DFT results

We ran r2SCAN on r2SCAN+rVV10 geometries on a surface Y atom (bonded to 5 O; 1.6 Å below the adsorbate-free surface's top heavy atom; one of 2 alike) beside the adsorbed product of the step O-H* + AlMe3 → O-AlMe2* + CH4 on hydroxyl-terminated bixbyite Y2O3(111) with 3.1 bridging OH groups per square nanometer (areal coverage of 0.52 per square nanometer) (remark: the product may have lower forms) and found that its atoms-in-molecules (AIM) charge on Y in the ground state is 2.17 e, its atoms-in-molecules (AIM) charge on Y with the core vacancy present and its charge counted is 2.46 e and its spread of the Y 3d5/2 initial-state shifts across like atoms (highest minus lowest) is 0.10 eV.